We ran harmonic transition-state theory on rev-vdW-DF2 on the reaction NH* → H* + N* on Mo/Si-terminated tetragonal MoSi2(110) (remark: this method missed its lab check on barriers) and found that its log10(k_f/s⁻¹) at 200 °C is 0.1, its log10(k_f/s⁻¹) at 300 °C is 2.3, its log10(k_f/s⁻¹) at 400 °C is 3.9 and its log10 of the reverse rate constant in s⁻¹ at 300 °C, per site at unit coverages is 2.0.

We ran harmonic transition-state theory on RPBE//rev-vdW-DF2 on the reaction Mo(N(CH3)2)* + H* → Mo* + HN(CH3)2* on Mo(111) (remark: a lower minimum lies just before the saddle) and found that its log₁₀(k_1/s⁻¹), forward step, per site with θ = 1 for each adsorbed reactant, T = 200 °C is -2.8, its log₁₀(k_1/s⁻¹), forward step, per site with θ = 1 for each adsorbed reactant, T = 300 °C is 0.1 and its log₁₀(k_1/s⁻¹), forward step, per site with θ = 1 for each adsorbed reactant, T = 400 °C is 2.2.